- orthorhombic CdAsP (I212121, #24), temperature: 600, bands: hse06, carriers: electrons, doping: 19: AMSET without the carriers' screening of phonons (r2SCAN's bands fitted to HSE06's, with spin-orbit coupling) electron POP scattering rate at 600 K (undoped crystal) 78.0 per ps, n-type Seebeck coefficient S (10¹⁹ cm⁻³, 600 K, AMSET) -297 uV/K